Computed values

Compound & Symmetry & Functional & Calculated electronic band gap [eV] \\
\hline
ThSeS & P4$_2$/mmc, tetragonal & HSE06 hybrid DFT & 2.85 \\
NbLaSrO$_4$ & I4mm, tetragonal & r²SCAN+rVV10 & 0.00 \\